Relaxed structures from a DFT study of a Ge vacancy near the interface of SiO2 on Si0.5Ge0.5(001) strained to Si

They can include metastable forms and reference structures, such as a clean host or a free molecule. Learned potentials proposed many of the starting structures, and made any amorphous part.

A periodic cell (Ge87H12O138Si178, charge -2), relaxed in HSE06:
415
Lattice="10.8886 10.8886 0 -10.8886 10.8886 0 0.5626 0.159 30.5215" pbc="T T T"
H 2.284 12.772 0.035
O -7.978 8.118 0.164
O 2.888 8.123 0.153
O -2.53 2.677 0.296
O -2.462 13.508 0.28
Si 1.736 7.039 0.638
Si 4.431 15.059 0.647
Si 1.728 17.947 0.627
Si -6.904 9.274 0.661
Si 3.956 9.268 0.688
Si -9.532 12.068 0.716
Si -6.464 15.023 0.655
Si -3.558 12.384 0.794
Si 7.29 12.414 0.796
Si -3.339 18.189 0.789
Si -1.726 19.975 0.765
Si -1.431 3.757 0.894
Si -3.259 7.288 0.91
Si -1.653 9.078 0.86
Si 1.411 11.956 0.869
Si -1.38 14.607 0.868
Si 2.848 5.368 1.915
Si 2.843 16.282 1.913
Ge -5.202 8.187 1.98
Ge 5.66 8.177 1.954
Si -8.04 10.831 2.024
Ge -5.14 13.641 2.047
Si -2.518 16.334 2.014
Ge 0.159 19.105 1.981
Ge 0.216 8.155 2.085
Si 8.299 10.802 2.137
Ge 5.704 13.655 2.062
Ge 0.143 2.589 2.166
Si -2.454 5.45 2.18
Si 2.812 10.662 2.215
Si -2.555 10.797 2.177
Ge 0.166 13.45 2.209
Ge -6.649 6.759 3.349
Si 1.543 4.045 3.401
Ge 4.235 6.76 3.35
Si -9.379 9.533 3.447
Ge -6.634 12.237 3.372
Ge 4.211 12.237 3.387
Si 1.571 14.938 3.411
Ge -1.154 17.666 3.447
Si -3.872 4.112 3.508
Si -3.935 9.502 3.533
Si 6.891 9.531 3.486
Si -3.821 14.993 3.468
Ge -0.99 6.705 3.639
Ge -1.202 12.099 3.627
Ge 9.639 12.144 3.569
Si 1.579 9.297 3.69
Si -7.997 8.167 4.77
Si -7.968 13.639 4.766
Si 2.897 13.621 4.828
Ge -5.298 16.269 4.803
Si -2.58 19.062 4.806
Si -2.561 2.741 4.879
Si -2.493 8.152 4.864
Ge -5.312 10.867 4.878
Ge 5.535 10.865 4.883
Si -2.54 13.613 4.877
Ge 0.198 16.26 4.854
Ge 5.581 16.306 4.865
Ge 0.168 21.693 4.938
Ge 0.189 10.712 4.995
Ge 0.485 5.365 5.124
Si 2.905 7.834 5.077
Si -1.196 4.055 6.241
Si 3.992 4.29 6.176
Si -6.721 9.516 6.227
Si 4.17 9.468 6.231
Ge -9.334 12.29 6.224
Ge -3.934 17.699 6.22
Ge 1.583 17.682 6.226
Ge -3.882 6.799 6.254
Ge 1.565 12.227 6.258
Ge 6.971 12.248 6.258
Ge -3.958 12.306 6.275
Si -1.216 14.95 6.261
Si 4.205 14.959 6.253
Si -1.271 20.371 6.266
Si -1.164 9.369 6.379
Si 2.278 6.033 6.885
Si -2.538 5.394 7.639
Ge 0.406 7.902 7.591
Ge -5.304 8.208 7.631
Si -2.575 10.84 7.649
Si -8.043 10.868 7.622
Ge -5.437 13.785 7.579
Si -2.591 16.295 7.609
Ge 0.149 19.049 7.63
Ge 0.156 2.756 7.683
Ge 5.578 8.209 7.664
Si 2.857 10.808 7.656
Si 8.305 10.853 7.658
Ge 0.159 13.615 7.665
Ge 5.597 13.644 7.662
Si 2.883 16.298 7.66
Si 1.551 4.331 8.791
Ge 3.945 6.812 8.808
Ge -1.221 6.813 9.032
Si 1.476 9.492 9.034
Si -3.957 9.569 9.049
Ge 4.183 12.239 9.017
Ge -6.747 12.324 8.988
Si -3.974 15.013 9.011
Si 7.002 14.976 9.047
Ge -1.249 17.659 9.022
Si 1.511 20.418 9.023
Si 6.962 9.54 9.052
Ge 9.64 12.24 9.066
Ge -1.286 12.259 9.07
Si 1.546 14.958 9.05
Ge 4.209 17.704 9.065
Si 2.799 2.903 10.294
Ge 5.458 5.494 10.309
Ge 0.142 5.372 10.411
Si -2.606 8.189 10.383
Si 2.857 8.228 10.428
Si 8.295 8.172 10.396
Ge 0.122 10.846 10.443
Ge -5.365 10.947 10.408
Ge 5.562 10.89 10.447
Si 2.884 13.628 10.445
Si -2.645 13.678 10.44
Ge 0.143 16.277 10.437
Si 2.842 19.107 10.442
Si 8.303 13.642 10.477
Ge 5.618 16.303 10.457
Ge 0.14 21.733 10.461
Ge 1.559 1.436 11.76
Si 4.173 4.119 11.775
Ge 1.525 6.791 11.807
Ge 6.92 6.812 11.782
Si -1.309 9.504 11.797
Si 9.597 9.49 11.804
Si -6.741 9.614 11.817
Si 4.149 9.588 11.839
Ge 1.542 12.24 11.833
Si -1.265 14.977 11.842
Si 4.219 14.968 11.846
Ge 1.532 17.674 11.839
Si -1.231 4.088 11.861
Ge -3.889 6.828 11.854
Ge -3.999 12.312 11.862
Ge 6.911 12.293 11.879
Ge 0.165 2.735 13.227
Si 2.894 5.429 13.222
Ge 0.059 8.132 13.183
Ge -5.332 8.27 13.159
Ge 5.561 8.257 13.169
Si -2.681 10.823 13.155
Si 8.225 10.806 13.171
Ge 0.149 13.628 13.216
Si -2.604 16.326 13.224
Si 2.91 16.305 13.239
Ge 0.061 19.021 13.2
Si -2.555 5.428 13.268
Si -8.048 10.947 13.262
Si 2.852 10.901 13.31
Ge -5.384 13.724 13.312
Ge 5.542 13.689 13.366
Si 1.445 9.461 14.536
Ge -1.294 12.155 14.481
Ge 9.609 12.15 14.489
Si 1.454 20.377 14.516
Si 1.579 4.08 14.612
Ge 4.243 6.867 14.599
Si 6.895 9.54 14.642
Si -4 9.555 14.634
Si 1.57 14.963 14.609
Ge 4.248 17.768 14.599
Ge -1.263 6.802 14.737
Si -3.905 15.052 14.688
Si 7.007 15.05 14.714
Ge -1.291 17.681 14.714
Ge -6.748 12.316 14.789
Ge 4.143 12.297 14.819
Si 0.033 10.737 15.842
Si 10.928 10.733 15.851
Si -2.546 13.567 15.916
Si 8.36 13.559 15.934
Si 2.787 19.093 15.942
Ge 0.233 5.394 16.046
Si 2.788 8.186 15.954
Ge 0.218 16.285 16.028
Ge -5.088 5.732 16.09
Ge 5.799 5.727 16.091
Si 8.232 8.241 16.063
Si -2.66 8.251 16.054
Ge -5.292 10.906 16.139
Si 2.989 3.014 16.199
Ge 5.604 10.887 16.155
Si 2.982 13.899 16.201
O 1.066 0.872 16.607
O 1.056 11.775 16.59
Si -0.824 3.625 17.204
Si -0.841 14.52 17.189
Si 4.214 4.618 17.332
Si -6.914 9.62 17.348
Si -1.483 9.768 17.328
Si 9.412 9.759 17.335
Si 4.206 15.512 17.321
Si 1.802 17.486 17.338
Si 1.814 6.587 17.357
Si 3.975 9.604 17.358
Si -3.594 12.077 17.378
Si 7.301 12.066 17.384
Si 0.783 2.024 17.707
O 2.273 2.676 17.694
Si 0.768 12.919 17.698
O 2.256 13.575 17.693
Ge -3.965 7.193 17.76
Ge 6.929 7.18 17.767
O 3.054 5.653 17.888
O 8.404 10.949 17.882
O -2.493 10.957 17.874
O 3.044 16.551 17.865
H -7.823 10.572 18.043
H 3.07 10.562 18.05
H -1.273 14.931 18.537
H -1.254 4.029 18.555
O -5.887 14.882 18.616
O 4.994 14.882 18.604
O 1.084 7.217 18.671
O -0.92 8.968 18.652
O -4.094 12.923 18.685
O 6.789 12.919 18.682
O 1.078 18.102 18.66
O -0.922 19.851 18.663
Si -5.56 8.565 18.885
Si 5.335 8.553 18.893
O 0.295 12.159 19.047
O 0.305 1.273 19.06
Si 6.302 14.308 19.346
O -3.361 4.488 19.399
Si -0.269 7.685 19.402
Si -4.583 14.306 19.361
O -3.357 15.374 19.43
Si -0.267 18.568 19.407
O -1.306 6.43 19.454
O -1.304 17.313 19.473
Si -2.885 6.036 19.634
O 5.939 9.845 19.735
O -4.955 9.851 19.735
Si -2.884 16.923 19.658
O -6.131 7.544 20.049
O 4.777 7.533 20.064
Si 0.03 1.268 20.641
Si 0.029 12.156 20.63
O 5.833 14.007 20.849
O 0.157 8.165 20.887
O -5.058 13.995 20.86
O 0.171 19.048 20.889
O -1.553 12.096 21.019
O 9.335 12.097 21.028
O 0.669 2.621 21.212
O -3.134 6.314 21.232
Si -5.239 10.411 21.229
Si 5.646 10.415 21.222
O -10.191 10.797 21.233
O 0.7 10.799 21.224
O 0.672 13.512 21.194
O -6.237 11.675 21.293
O 4.653 11.683 21.272
O -3.13 17.209 21.256
O -7.63 13.85 21.546
O 3.261 13.86 21.526
Si -6.303 7.678 21.655
Si 4.593 7.681 21.667
Si -6.167 13.229 21.736
Si 4.723 13.237 21.72
O -3.84 10.903 21.843
O 7.042 10.908 21.842
O 1.61 4.975 21.93
Si 0.05 9.453 21.851
O 1.61 15.867 21.918
Si 0.045 20.337 21.85
O 3.075 7.266 22.024
O 3.065 18.165 22.019
Si 1.789 3.357 22.098
O -5.935 9.206 22.067
O 4.942 9.217 22.065
O -1.528 9.722 22.113
O 9.351 9.71 22.093
Si -2.287 11.149 22.12
Si 8.598 11.14 22.119
Si 1.791 14.248 22.08
O -5.334 6.691 22.481
O 5.564 6.712 22.512
Si -3.843 6.109 22.676
Si -3.838 17.007 22.702
Si 2.352 6.081 22.846
Si 2.343 16.976 22.837
O -3.89 4.552 23.141
O 0.794 9.167 23.246
O 5.237 13.409 23.245
O -3.895 15.448 23.158
O -5.648 13.407 23.26
O 0.773 20.058 23.253
O 1.524 2.843 23.601
O 3.481 5.245 23.645
O -2.138 11.826 23.569
O 8.747 11.795 23.578
O 1.532 13.73 23.583
O 3.479 16.153 23.639
O 1.355 6.713 23.938
O -3.124 6.945 23.862
O 1.333 17.599 23.924
O -3.114 17.832 23.895
Si -4.669 14.379 24.107
Si 6.221 14.376 24.092
H 1.958 3.262 24.349
H 1.98 14.141 24.328
Si 0.689 8.093 24.442
Si 0.683 18.98 24.447
O -0.84 7.786 24.775
O -0.839 18.683 24.817
O -3.66 13.443 24.947
O 7.225 13.435 24.931
Si -2.777 12.089 25.02
Si 8.11 12.084 25.024
Si 3.932 5.103 25.178
Si -2.267 7.22 25.207
O -5.551 15.213 25.176
O 5.342 15.218 25.157
Si 3.934 15.993 25.168
Si -2.266 18.113 25.246
O -3.683 10.803 25.45
O 7.209 10.807 25.488
O 1.414 8.671 25.743
O 1.437 19.552 25.732
O 2.749 4.217 25.85
O 4.082 6.557 25.841
O 2.755 15.08 25.815
O 4.08 17.436 25.856
O -2.098 5.823 26.02
O -1.546 12.331 26.035
O 9.348 12.344 26.026
O -2.088 16.715 26.057
O -2.925 8.357 26.162
O 7.959 8.36 26.201
O -5.435 8.821 26.228
O 5.45 8.818 26.232
Si -3.99 9.547 26.437
H -8.013 10.62 26.42
H 2.869 10.614 26.431
Si 6.886 9.548 26.468
O 0.802 2.665 26.698
O 0.798 13.535 26.703
Si 4.565 7.645 26.937
Si -6.32 7.651 26.937
Si -8.713 9.442 26.939
Si 2.168 9.434 26.951
Si 2.067 14.437 27.131
Si -0.7 2.228 27.163
Si 2.077 3.543 27.158
Si -0.701 13.094 27.177
O -1.487 3.615 27.492
Si -1.852 5.2 27.498
O -1.48 14.486 27.508
Si -1.864 16.068 27.528
O -7.624 8.386 27.554
O 3.258 8.373 27.553
O -7.695 13.486 27.833
O 3.181 13.522 27.845
O -3.946 10.156 27.939
O -5.538 15.027 27.934
O 5.379 15.049 27.923
O -5.445 6.839 28.038
O 5.434 6.819 28.033
O 6.883 10.153 27.975
O 1.081 20.813 28.028
O 1.087 9.91 28.053
O 1.656 15.657 28.087
O 1.671 4.719 28.171
O -0.618 6.028 28.17
O -3.222 5.4 28.324
O -5.446 12.334 28.311
O 5.416 12.359 28.308
O -3.247 16.243 28.332
O -0.66 16.896 28.252
O -0.528 12.02 28.382
O 10.368 12.052 28.375
Si -6.262 13.706 28.548
Si 4.622 13.744 28.537
Si -4.827 16.328 28.616
Si 6.085 16.35 28.612
Si -4.677 11.097 29.038
Si 0.62 5.521 29.101
Si 0.181 10.738 29.11
Si 11.04 10.739 29.075
Si 6.161 11.122 29.058
Si 0.634 16.389 29.098
O 9.936 9.731 29.703
O 1.445 6.699 29.828
O -0.881 9.719 29.794
O 1.464 17.567 29.821
O -5.737 10.185 29.851
O 5.084 10.258 29.902
H -3.067 18.117 29.879
H -2.919 7.118 30.006
O -3.571 11.754 30.002
O 7.279 11.793 29.999
O -0.024 4.497 30.149
O -6.447 14.04 30.116
O 4.424 14.112 30.093
O 0.092 15.299 30.142
H 2.522 2.227 30.249
O -5.087 16.257 30.214
O 5.83 16.281 30.214
O 1.07 11.247 30.34
O -9.878 11.184 30.357

A periodic cell (Ge87H12O138Si178, charge -3, net moment 1 μB), relaxed in HSE06:
415
Lattice="10.8886 10.8886 0 -10.8886 10.8886 0 0.5626 0.159 30.5215" pbc="T T T"
O 2.874 8.173 0.139
O -8.003 8.141 0.167
O -2.503 2.687 0.3
O -2.51 13.548 0.288
Si 1.718 7.088 0.623
Si 3.949 9.324 0.649
Si 1.715 17.958 0.629
Si -6.924 9.294 0.669
Si -9.542 12.108 0.748
Si 1.345 12.137 0.722
Si -6.477 15.05 0.65
Si 4.435 15.037 0.664
Si -1.696 9.096 0.807
Si -3.595 12.415 0.806
Si 7.305 12.436 0.806
Si -3.38 18.237 0.801
Si -1.739 19.997 0.786
Si -1.419 3.783 0.903
Si -3.297 7.31 0.878
Si -1.451 14.666 0.888
Si 2.833 5.399 1.891
Si 2.832 16.279 1.905
Ge -5.223 8.201 1.978
Ge 0.176 8.228 2.025
Ge 5.609 8.207 1.969
Si -8.059 10.847 2.04
Si 2.822 10.881 2.021
Si -2.593 16.376 2.041
Ge 0.143 19.104 1.993
Ge -5.179 13.665 2.065
Ge 5.747 13.689 2.094
Ge 0.155 2.641 2.209
Si -2.444 5.499 2.155
Si -2.585 10.81 2.155
Si 8.296 10.825 2.162
Ge 0.11 13.503 2.2
Ge -6.654 6.756 3.344
Si 1.54 4.135 3.439
Ge 4.125 6.833 3.366
Ge -6.661 12.255 3.396
Ge 4.23 12.273 3.381
Si 1.547 14.955 3.407
Si -3.822 4.152 3.52
Si -9.39 9.533 3.457
Si -3.952 9.514 3.526
Si 1.563 9.527 3.469
Si 6.864 9.552 3.491
Si -3.909 15.047 3.501
Ge -1.185 17.676 3.459
Ge -0.963 6.743 3.609
Ge -1.258 12.148 3.606
Ge 9.641 12.177 3.585
Ge 5.485 5.439 4.83
Si -8.001 8.163 4.771
Si -2.482 8.18 4.837
Si 2.891 13.643 4.816
Si -7.998 13.659 4.785
Si -2.611 19.074 4.813
Si -2.508 2.799 4.919
Ge -5.291 5.436 4.864
Si 2.591 7.959 4.89
Ge 0.158 10.766 4.937
Ge -5.322 10.875 4.879
Ge 5.489 10.852 4.902
Si -2.591 13.651 4.869
Ge 0.177 16.271 4.857
Ge 0.154 21.694 4.944
Ge 0.673 5.64 5.176
Si -1.086 4.17 6.205
Ge -3.85 6.814 6.242
Si 4.027 9.419 6.152
Si -6.715 9.507 6.229
Ge 1.55 12.241 6.233
Ge -9.338 12.279 6.235
Ge 6.97 12.267 6.234
Si 4.21 14.973 6.241
Ge -3.966 17.701 6.224
Ge 1.574 17.684 6.228
Si 4.069 4.164 6.265
Ge -3.928 12.274 6.278
Si -1.237 14.955 6.259
Si -1.29 20.372 6.269
Si -1.152 9.396 6.359
Si 2.495 5.569 7.407
Ge 0.487 7.902 7.416
Si -2.499 5.404 7.628
Ge -5.285 8.203 7.627
Ge 5.479 8.195 7.61
Si -2.551 10.83 7.628
Si 2.831 10.807 7.635
Si -8.041 10.852 7.627
Ge -5.362 13.703 7.615
Si -2.611 16.296 7.612
Ge 0.137 19.049 7.631
Ge 0.133 2.746 7.668
Si 8.265 10.843 7.652
Ge 0.15 13.619 7.655
Ge 5.601 13.652 7.653
Si 2.885 16.3 7.656
Ge 4.023 6.758 8.932
Si -3.869 4.098 9.027
Si 1.556 4.1 9.003
Ge -1.139 6.848 8.954
Si -3.914 9.543 9.043
Si 1.443 9.471 8.986
Si 6.897 9.51 9.019
Ge 4.174 12.236 8.989
Ge -6.711 12.264 9.007
Si -3.943 14.984 9.037
Si 1.543 14.956 9.041
Ge -1.26 17.654 9.022
Si 1.51 20.406 9.028
Ge -1.269 12.24 9.067
Ge 9.618 12.227 9.053
Ge 4.219 17.702 9.059
Si 2.86 2.756 10.422
Ge 0.131 5.379 10.412
Ge 5.519 5.445 10.383
Si -2.555 8.152 10.361
Si 2.818 8.217 10.415
Si 8.263 8.163 10.379
Ge 0.141 10.827 10.439
Ge -5.328 10.896 10.421
Ge 5.542 10.884 10.432
Si 2.884 13.62 10.433
Ge 0.141 16.271 10.434
Ge 5.629 16.296 10.449
Si 2.848 19.095 10.444
Si 8.296 13.637 10.468
Si -2.614 13.653 10.455
Ge 0.128 21.72 10.455
Si 4.205 4.078 11.828
Ge -3.863 6.814 11.84
Ge 1.528 6.768 11.818
Si -1.296 9.489 11.792
Si 9.579 9.475 11.788
Si -6.724 9.584 11.829
Si 4.14 9.565 11.822
Ge -9.333 12.236 11.829
Ge 1.551 12.228 11.829
Si 4.223 14.96 11.834
Ge -3.934 17.681 11.821
Ge 1.535 17.662 11.838
Si -1.23 4.076 11.856
Ge -3.981 12.29 11.87
Ge 6.905 12.279 11.864
Si -1.246 14.962 11.855
Ge 0.167 2.721 13.23
Si 2.902 5.408 13.233
Ge 0.063 8.118 13.187
Ge -5.31 8.241 13.162
Ge 5.559 8.244 13.166
Si -2.664 10.8 13.162
Si 8.22 10.796 13.163
Ge 0.168 13.614 13.225
Si 2.916 16.291 13.236
Ge 0.053 19.007 13.191
Si -2.55 5.409 13.27
Si -8.032 10.886 13.305
Si 2.856 10.882 13.304
Ge -5.354 13.69 13.347
Si -2.575 16.306 13.252
Ge 5.543 13.678 13.356
Si 1.452 9.445 14.539
Ge -1.279 12.139 14.486
Ge 9.607 12.134 14.487
Si 1.452 20.334 14.537
Si 1.584 4.061 14.62
Ge 4.249 6.853 14.604
Si -3.989 9.536 14.64
Si 6.896 9.528 14.638
Si 1.583 14.951 14.618
Ge 4.258 17.746 14.6
Ge -1.257 6.784 14.739
Si -3.884 15.032 14.711
Si 7.01 15.031 14.714
Ge -1.271 17.666 14.732
Ge -6.735 12.287 14.808
Ge 4.151 12.28 14.81
Si 0.043 10.72 15.849
Si 0.042 21.606 15.85
Si -2.527 13.545 15.933
Si 8.362 13.542 15.937
Si 2.793 8.171 15.96
Ge 0.236 16.27 16.045
Si 2.793 19.057 15.954
Ge 0.24 5.38 16.051
Ge -5.08 5.712 16.096
Ge 5.807 5.714 16.095
Si -2.651 8.231 16.061
Si 8.237 8.232 16.061
Si 2.998 2.995 16.202
Ge -5.278 10.881 16.154
Ge 5.612 10.878 16.154
Si 2.998 13.881 16.2
O 1.069 0.86 16.601
O 1.067 11.749 16.607
Si -0.82 3.611 17.206
Si -0.822 14.5 17.203
Si 4.221 4.603 17.332
Si -6.911 9.597 17.349
Si -1.472 9.748 17.333
Si 9.418 9.747 17.335
Si 4.219 15.491 17.33
Si 1.821 6.57 17.365
Si 3.98 9.598 17.354
Si -3.58 12.055 17.389
Si 7.309 12.053 17.391
Si 1.818 17.459 17.361
Si 0.789 2.011 17.703
O 2.28 2.659 17.698
Si 0.787 12.902 17.705
O 2.278 13.553 17.696
Ge -3.96 7.176 17.766
Ge 6.931 7.175 17.767
O 3.062 5.634 17.894
O -2.479 10.936 17.89
O 8.41 10.934 17.891
O 3.057 16.521 17.89
H -7.82 10.548 18.046
H 3.077 10.553 18.052
H -1.249 4.009 18.559
O -5.878 14.861 18.615
H -1.249 14.907 18.554
O 5.008 14.86 18.613
O 1.094 7.194 18.685
O -0.906 8.95 18.658
O -4.081 12.903 18.696
O 6.805 12.902 18.697
O 1.094 18.084 18.682
O -0.908 19.837 18.661
Si -5.559 8.547 18.887
Si 5.337 8.551 18.89
O 0.318 1.258 19.058
O 0.321 12.155 19.064
O -3.351 4.475 19.418
Si -0.259 7.668 19.411
Si -4.571 14.292 19.359
Si 6.315 14.292 19.358
O -3.348 15.364 19.42
Si -0.258 18.557 19.413
O -1.299 6.415 19.469
O -1.297 17.303 19.474
Si -2.881 6.026 19.645
Si -2.879 16.915 19.647
O -4.959 9.839 19.734
O 5.939 9.841 19.739
O -6.13 7.532 20.056
O 4.766 7.535 20.059
Si 0.041 1.259 20.637
Si 0.037 12.149 20.642
O 0.163 8.153 20.898
O -5.044 13.99 20.861
O 5.842 13.994 20.862
O 0.169 19.043 20.897
O -1.55 12.086 21.015
O 9.345 12.087 21.018
O 0.679 2.614 21.21
O -3.134 6.313 21.242
Si -5.244 10.406 21.224
Si 5.653 10.408 21.228
O -10.179 10.791 21.235
O 0.703 10.789 21.237
O 0.672 13.5 21.225
O -3.134 17.202 21.244
O -6.235 11.675 21.287
O 4.66 11.676 21.291
O -7.622 13.856 21.532
O 3.264 13.853 21.532
Si -6.305 7.674 21.66
Si 4.587 7.678 21.662
Si -6.161 13.229 21.73
Si 4.727 13.231 21.732
O -3.842 10.894 21.835
O 7.054 10.896 21.843
O 1.612 4.973 21.927
Si 0.048 9.443 21.858
O 1.61 15.856 21.945
Si 0.057 20.333 21.857
O 3.066 7.272 22.022
O 3.065 18.153 22.026
Si 1.798 3.355 22.091
O -5.946 9.206 22.066
O 4.95 9.208 22.069
O -1.532 9.713 22.11
O 9.366 9.714 22.114
Si -2.289 11.14 22.113
Si 8.608 11.142 22.118
Si 1.799 14.237 22.101
O -5.334 6.696 22.492
O 5.554 6.696 22.495
Si -3.843 6.114 22.686
Si -3.844 17.002 22.688
Si 2.347 6.083 22.844
Si 2.349 16.968 22.856
O -3.893 4.558 23.151
O -3.895 15.446 23.152
O 0.783 9.163 23.258
O -5.651 13.407 23.257
O 5.235 13.414 23.259
O 0.798 20.054 23.254
O 1.547 2.839 23.596
O 3.483 5.258 23.642
O -2.147 11.822 23.56
O 8.755 11.823 23.565
O 1.557 13.714 23.605
O 3.486 16.145 23.655
O 1.345 6.708 23.935
O -3.127 6.952 23.872
O 1.351 17.6 23.948
O -3.127 17.841 23.874
Si -4.673 14.381 24.103
Si 6.22 14.382 24.104
H 1.972 3.267 24.343
H 1.988 14.14 24.351
Si 0.683 8.086 24.452
Si 0.687 18.982 24.453
O -0.845 7.779 24.789
O -0.844 18.681 24.777
O -3.662 13.444 24.94
O 7.23 13.442 24.937
Si -2.774 12.095 25.014
Si 8.119 12.094 25.017
Si 3.936 5.12 25.176
Si -2.276 7.224 25.223
O -5.553 15.218 25.168
O 5.346 15.221 25.175
Si 3.94 16.001 25.188
Si -2.269 18.117 25.22
O -3.675 10.811 25.46
O 7.22 10.807 25.455
O 1.412 8.661 25.75
O 2.746 4.241 25.842
O 4.101 6.576 25.831
O 1.407 19.56 25.755
O 2.759 15.107 25.851
O 4.092 17.454 25.852
O -2.118 5.827 26.034
O -1.529 12.351 26.006
O 9.356 12.35 26.019
O -2.094 16.717 26.024
O -2.929 8.368 26.173
O 7.968 8.365 26.178
O -5.436 8.838 26.239
O 5.462 8.841 26.253
H -8.027 10.622 26.419
H 2.865 10.611 26.413
Si -3.991 9.56 26.453
Si 6.908 9.562 26.458
O 0.799 2.683 26.691
O 0.811 13.548 26.697
Si -6.32 7.664 26.945
Si 4.574 7.659 26.941
Si -8.726 9.449 26.955
Si 2.166 9.439 26.951
Si -0.699 2.238 27.162
Si 2.07 3.568 27.152
Si -0.695 13.114 27.156
Si 2.078 14.437 27.16
O -1.495 3.618 27.49
Si -1.867 5.201 27.512
O 3.261 8.381 27.549
O -1.478 14.504 27.481
Si -1.855 16.085 27.501
O -7.632 8.39 27.555
O -7.699 13.517 27.826
O 3.196 13.509 27.85
O -5.519 15.037 27.922
O 5.349 15.059 27.938
O -5.45 6.847 28.044
O 5.439 6.827 28.032
O 1.084 9.931 28.043
O -3.954 10.173 27.951
O 6.957 10.187 27.951
O 1.658 4.751 28.15
O 1.085 20.826 28.054
O -0.64 6.034 28.185
O 1.659 15.624 28.15
O -0.633 16.918 28.186
O -3.241 5.386 28.333
O -5.469 12.34 28.291
O 5.449 12.361 28.278
O -3.23 16.269 28.315
O -0.536 12.042 28.359
O 10.368 12.061 28.37
Si -6.262 13.725 28.54
Si 4.637 13.728 28.55
Si -4.811 16.337 28.612
Si 6.068 16.354 28.626
Si -4.7 11.118 29.043
Si 6.203 11.133 29.038
Si 0.616 5.541 29.102
Si 0.154 10.753 29.09
Si 11.04 10.762 29.096
Si 0.617 16.412 29.101
O -0.934 9.745 29.737
O 9.936 9.757 29.724
O 1.443 6.73 29.802
O 5.129 10.225 29.831
O 1.454 17.592 29.811
O -5.76 10.204 29.853
H -3.073 18.146 29.885
H -2.996 7.155 29.976
O -3.61 11.799 30.003
O 7.287 11.818 30.006
O 4.475 14.042 30.124
O -6.444 14.062 30.103
O 0.002 4.503 30.152
O -0.002 15.379 30.154
O -5.064 16.259 30.207
O 5.799 16.279 30.22
H 2.532 2.259 30.285
O 1.022 11.253 30.339
H 2.468 13.239 30.275
O -9.884 11.232 30.368
